First-principles data

low-density a-InGaZnO4 (ρ = 5.53 g/cm³), O atom (bonded to 3 Ga; 3.14 Å from the defect) at an O vacancy (charge +2; the missing O was bonded to 3 Ga and 1 Zn; nearest metals Ga at 2.1 Å, Zn at 2.3 Å, Ga at 2.4 Å, Ga at 2.4 Å and Ga at 3.1 Å) by LAK on r2SCAN geometries (remark: such values missed their lab check; a learned potential made the glass) => oxygen-17 quadrupolar coupling C_Q 5.22 MHz